Computed values

Ti<sub>2</sub>TcNi<sub>2</sub>Ga in P-3m1, trigonal by DFT-r2SCAN -> bulk modulus 189 GPa
Ba3Ti2O6(O2) in C2/m, (100) surface by r²SCAN+U+rVV10 -> surface energy 0.5 J/m2
Co<sub>3</sub>SbTe<sub>3</sub>Se<sub>2</sub> in P2<sub>1</sub>, monoclinic by DFT-r2SCAN -> energy of formation -0.2 eV/atom
Hf3Zr3Mo4N6S8Br6 in P3 by DFT-r2SCAN -> density 5.62 g/cm³, cohesive energy 5.50 eV/atom
V3O4 in P1 by r²SCAN+U -> density 4.85 g/cm³, energy above competing phases 67 meV/atom
Cu<sub>2</sub>ThSe<sub>3</sub> in Cmcm, orthorhombic by DFT-r2SCAN -> bulk modulus 81 GPa
Mg<sub>6</sub>Pd<sub>5</sub>HfBr<sub>36</sub> in P321, trigonal by DFT-r2SCAN -> shear modulus 6 GPa, Young's modulus 16 GPa
Ce16Cu2Zr3O40 in I4/m by DFT-r2SCAN -> calculated band gap 1.2 eV
NbRh3 in Pm-3m, (110) surface by DFT-r2SCAN -> surface energy 2.8 J/m2
cadmium(II) fluoride (CdF<sub>2</sub>) in P4<sub>2</sub>/mnm, tetragonal by r²SCAN+rVV10, averaged at 300 K -> mean hole mass 2.40 mₑ
Zr<sub>4</sub>P<sub>2</sub>Te<sub>3</sub> in P-3m1, trigonal by r²SCAN+rVV10 -> net moment 0.0 μB/atom
MnMoN<sub>2</sub> in P6<sub>3</sub>/mmc, hexagonal, (10-14)-oriented surface by DFT-r2SCAN -> surface energy 2.2 J/m2